DFT results

formula & symmetry & system & method & remark & surface energy γ [J m-2] \\
\hline
YZrCu$_{2}$Ga$_{2}$ (11-20) & No. 187 & 6.4 Å film & optB88-vdW & doubtful: it includes the strain energy of another functional's geometry & 1.80 \\
Y$_{5}$ScN$_{6}$ (010) & No. 12 & 5.1 Å film & PET-OMat-S+D3(BJ) (machine-learned potential) & - & 2.71 \\
CaMgAuIn (010) & No. 36 & 10.4 Å film & TM & doubtful: it includes the strain energy of another functional's geometry & 0.88 \\
Co3Cu4 & Imm2 & (110) surface, 10.1 Å film & r2SCAN+rVV10 & doubtful: it includes the strain energy of another functional's geometry & 2.08 \\